Calculated properties

Formula; Space group; Case; Method; Result
tetragonal ZrH2; -; -; r2SCAN; "ab-plane ρ × λ 19.85 10⁻¹⁶ Ω m²; ρ × λ parallel to the c axis 18.49 10⁻¹⁶ Ω m²"
Ag1 Ti2; I4/mmm; -; r2SCAN; "ab-plane ρ × λ 18.10 10⁻¹⁶ Ω m²; ρ × λ parallel to the c axis 10.85 10⁻¹⁶ Ω m²"
Si2 Sr1; P-3m1; -; PBE; "ab-plane ρ × λ 31.42 10⁻¹⁶ Ω m²; ρ × λ parallel to the c axis 49.55 10⁻¹⁶ Ω m²"
Lu; P6_3/mmc; -; r2SCAN; "ab-plane ρ × λ 15.39 10⁻¹⁶ Ω m²; ρ × λ parallel to the c axis 6.018 10⁻¹⁶ Ω m²"
N3 Nb2 Ti1; P-6m2; -; PBEsol; "ab-plane ρ × λ 14.44 10⁻¹⁶ Ω m²; ρ × λ parallel to the c axis 106.2 10⁻¹⁶ Ω m²; ν (Hill average) 0.237; polycrystalline longitudinal sound velocity 8.859 km s⁻¹; aggregate shear-wave velocity VS 5.203 km s⁻¹; θD from elastic constants 789.6 K"
AlB2-type YB2; -; -; r2SCAN; "ab-plane ρ × λ 11.25 10⁻¹⁶ Ω m²; ρ × λ parallel to the c axis 15.29 10⁻¹⁶ Ω m²"
C2 Ta3 V1; P3m1; -; PBEsol; "ab-plane ρ × λ 28.98 10⁻¹⁶ Ω m²; ρ × λ parallel to the c axis 32.12 10⁻¹⁶ Ω m²; ν (Hill average) 0.272; polycrystalline longitudinal sound velocity 5.800 km s⁻¹; aggregate shear-wave velocity VS 3.245 km s⁻¹; θD from elastic constants 458.4 K"
Ir1 Sc1 Si3; I4mm; -; PBEsol; "ab-plane ρ × λ 19.20 10⁻¹⁶ Ω m²; ρ × λ parallel to the c axis 19.80 10⁻¹⁶ Ω m²; ν (Hill average) 0.362; polycrystalline longitudinal sound velocity 5.409 km s⁻¹; aggregate shear-wave velocity VS 2.514 km s⁻¹; θD from elastic constants 334.2 K"
P1 W1; P-6m2; -; PBEsol; "ab-plane ρ × λ 11.89 10⁻¹⁶ Ω m²; ρ × λ parallel to the c axis 8.026 10⁻¹⁶ Ω m²"
rock salt NbC; -; (001) in-plane biaxial strain of +3%, no out-of-plane cell relaxation; PBE; "ab-plane ρ × λ 7.543 10⁻¹⁶ Ω m²; ρ × λ parallel to the c axis 7.353 10⁻¹⁶ Ω m²; energy relative to the unstrained structure 44.15 meV per atom; mean in-plane stress σ∥ (positive = tensile) 19.50 GPa"
Ag1 Ir1; P-6m2; lattice parameters set to IrCu values; BLYP; "ab-plane ρ × λ 5.903 10⁻¹⁶ Ω m²; ρ × λ parallel to the c axis 5.685 10⁻¹⁶ Ω m²"
Ti; P6/mmm; (0001) in-plane biaxial strain of -1.5%, no out-of-plane cell relaxation; PBEsol; "ab-plane ρ × λ 11.71 10⁻¹⁶ Ω m²; ρ × λ parallel to the c axis 13.44 10⁻¹⁶ Ω m²; energy relative to the unstrained structure 6.917 meV per atom; mean in-plane stress σ∥ (positive = tensile) -4.640 GPa"